Simulation summary

Crystal	Case	Method	Result
Si(111), with one CH3 on each top Si atom	recoil ejection of Si from the surface, kick along the outward normal to the Si atom, which has 4 Si-Si bonds to the surface and lies 3.09 Å below the highest atom, 1.15 nm² cell at 0 K, one trajectory after a recoil of 16.5 eV	r2SCAN molecular dynamics	instantaneous Ek of Si in the surface-normal direction at 5.14 fs 15.10 eV; instantaneous Ek of Si in the surface-normal direction at 10.62 fs 12.82 eV; instantaneous Ek of Si in the surface-normal direction at 15.57 fs 10.76 eV; instantaneous Ek of Si in the surface-normal direction at 22.27 fs 7.63 eV; instantaneous Ek of Si in the surface-normal direction at 30.32 fs 5.34 eV; instantaneous Ek of Si in the surface-normal direction at 37.8 fs 3.80 eV
clean Si₀.₅Ge₀.₅(100) with the p(2×2) buckled-dimer reconstruction	recoil ejection of Si from the surface, kick along the outward normal to the Si atom, which has 2 Si-Ge and 1 Si-Si bonds to the surface and lies 0.90 Å below the highest atom, 1.22 nm² cell at 0 K, one trajectory after a recoil of 6.718 eV	r2SCAN molecular dynamics	instantaneous Ek of Si in the surface-normal direction at 8.03 fs 6.03 eV; instantaneous Ek of Si in the surface-normal direction at 16.8 fs 4.88 eV; instantaneous Ek of Si in the surface-normal direction at 24.73 fs 4.20 eV; instantaneous Ek of Si in the surface-normal direction at 35.13 fs 3.14 eV; instantaneous Ek of Si in the surface-normal direction at 47.83 fs 1.82 eV; instantaneous Ek of Si in the surface-normal direction at 65.32 fs 0.93 eV